First-principles data

Q: What does RPBE give for the Ir2Si-terminated MnP-type IrSi(101) / 7.3 F atoms per nm² / Ir2Si-terminated MnP-type IrSi(101) junction (layers from bottom to top, close-packed rows in parallel, the two leads related by a twin) (remark: the same calculation in r2SCAN missed its lab check; an idealized interface; the parted faces rebuild; a lower structure may exist)?
A: The lowest work of separation over all cuts is 1.34 J/m2.

Q: What does B2GP-PLYP-D3(BJ)//ωB97X-D3(BJ) give for the gas-phase dissociative ionization e⁻ + Cu(N2) → Cu + N2⁺ + 2 e⁻ (remark: not checked against measurements)?
A: The thermochemical threshold at 0 K is 15.58 eV.

Q: What does CCSD(T)//ωB97X-D3(BJ) give for gaseous CBr3 (name: tribromomethyl radical) (remark: not checked against measurements)?
A: The IP_vert is 8.10 eV, the EA_vert is 1.07 eV, the electron affinity E(optimized neutral) − E(optimized anion) is 2.38 eV and the anion vertical detachment energy is 3.29 eV.

Q: What does r2SCAN + transition-state theory give for hydrogen interstitial (H_i) in amorphous In-Zn oxide with In:Zn = 2:1 (168-atom supercell, sample 6) (remark: a learned potential made the glass; the activation energy is too high, to judge by measurements)?
A: The log10 diffusion coefficient (cm²/s) of the defect with charge +1 at T = 100 °C is -15.3, the log10 diffusion coefficient (cm²/s) of the defect with charge +1 at T = 200 °C is -12.4, the log10 diffusion coefficient (cm²/s) of the defect with charge +1 at T = 300 °C is -10.6 and the log10 diffusion coefficient (cm²/s) of the defect with charge +1 at T = 400 °C is -9.3.

Task: estimate the B2GP-PLYP-D3(BJ)//ωB97X-D3(BJ) result for the fragmentation of gaseous Ga(O2CH) into Ga⁻ and O2CH upon electron attachment (remark: not checked against measurements; an atom's spin-orbit lowering may be too small).
Answer: thermochemical threshold at 0 K 4.78 eV

Q: What does B2GP-PLYP-D3(BJ)//ωB97X-D3(BJ) give for gaseous SeH(NEtMe) (name: (ethylmethylamido)hydridoselenium) (remark: not checked against measurements)?
A: The IP_vert is 8.84 eV, the AEA (anion consists of loosely bound fragments) is 0.42 eV and the VDE of the anionic complex of weakly interacting fragments is 2.46 eV.

Task: estimate the LAK ΔSCF on r2SCAN geometries result for an O atom (bonded to 4 Hf at 2.06 to 2.38 Å; 4.5 Å into the monoclinic HfO2(010) from the electrode's outer plane) in a stack of m-HfO2(010) with TiN(001) top and bottom electrodes and 7.5 additional O atoms per nm² (remark: atoms' shifts narrowly missed their lab check; one small model of the interface; the oxide's binding energies are probably too high).
Answer: O 1s binding energy relative to the Fermi level, calibrated to one measured line 530.87 eV

Task: estimate the HSE06 on r2SCAN geometries result for an O atom (neighbours In at 2.19 Å (which has 5 O), In at 2.20 Å (5 O), In at 2.27 Å (5 O), In at 2.35 Å (5 O); 2.73 Å from the defect) at an O vacancy holding one H (charge +1; as H on metal; the missing O was bonded to 1 In, 1 Ga and 1 Zn; nearest metals Ga at 2.0 Å, Zn at 2.0 Å, In at 2.2 Å, In at 3.2 Å and In at 3.3 Å) in amorphous indium gallium zinc oxide with an atomic ratio of In:Ga:Zn = 4:2:3 (remark: such values missed their lab check; a learned potential made the glass; includes a lasting rearrangement of the glass).
Answer: ¹⁷O quadrupole coupling C_Q (eQV_zz/h) 2.53 MHz and EFG tensor asymmetry 0.64

Q: What does LC-ωPBE-D3(BJ)/SMD//B3LYP-D4 give for the aqueous cleavage of the Si-O bond of SiH2(SiH3)-OH (a cluster model of silicon) by HF2⁻ (extra explicit waters: 3, etchant: 1 M, mechanism: associative) (remark: this method missed its lab check)?
A: The activation free energy at 25 °C (largest rise from the reactants or any earlier minimum) is 61.0 kJ mol⁻¹ and the base-10 logarithm of the per-bond Eyring rate in s⁻¹ at 25 °C and an etchant concentration of 1 mol L⁻¹ is 2.1.

Q: What does PBEsol on rescaled r2SCAN geometries give for a free-standing [100] nanowire (d = 0.8 nm) of scandium trialuminide (Al3Sc) [No. 221] (periodic Al9Sc3 cell of 12 atoms, current parallel to the wire, at 300 K) (remark: not checked against measurements)?
A: The ballistic Landauer conductance at μ − E_F = -0.2 eV is 2.33 G₀, the ballistic Landauer conductance at μ − E_F = -0.1 eV is 3.09 G₀, the ballistic Landauer conductance at μ − E_F = +0.1 eV is 4.12 G₀ and the ballistic Landauer conductance at μ − E_F = +0.2 eV is 3.62 G₀.

Task: estimate the LAK ΔSCF on r2SCAN geometries result for an O atom (bonded to 4 Hf at 2.09 to 2.55 Å and 1 Ti at 2.42 Å; 2.4 Å into the amorphous HfO2 from the electrode's outer plane) in a stack of amorphous HfO2 between Ti3AlC(001) electrodes (remark: atoms' shifts narrowly missed their lab check; one small model of the interface; the stack's own moments are left out; the oxide's binding energies are probably too high).
Answer: O 1s binding energy relative to the Fermi level, calibrated to one measured line 532.11 eV

Q: What does r2SCAN+rVV10 give for monoclinic (P21/c) Hf0.5Zr0.5O2 with Ca on 6.25% of the cation sites and W on 6.25% of the cation sites (stress-free, one quasi-random Hf14Zr14Ca2W2O64 cell)?
A: The average transverse effective charge Z*_T of Ca is 2.56 e, the average transverse effective charge Z*_T of Hf is 5.21 e, the average transverse effective charge Z*_T of Zr is 5.29 e, the average transverse effective charge Z*_T of W is 6.84 e and the average transverse effective charge Z*_T of O is -2.59 e.

Q: What does B2GP-PLYP-D3(BJ)//ωB97X-D3(BJ) give for gaseous RhOF (name: fluorooxorhodium) (remark: not checked against measurements; spin-contaminated)?
A: The IP_vert is 11.26 eV and the first adiabatic ionization energy is 10.36 eV.

Task: estimate the rev-vdW-DF2 result for H2* + Br* → HBr* + H* on TaSi2 (10-12), Si-terminated surface (remark: this method missed its lab check; a lower path, on which other bonds change too, may exist).
Answer: energy barrier measured from the isolated adsorbed reactants 1.26 eV

Task: estimate the r2SCAN result for tantalum (Ta) [No. 229].
Answer: a 3.303 Å
In the lab, it shows a = 3.3 Å (bcc, bulk).

Task: estimate the PBEsol + defect scattering theory result for Al on Ru's site in RuAl [Pm-3m] (remark: not checked against measurements).
Answer: Δρ_0/c in the dilute limit 7.18 μΩ cm per at.%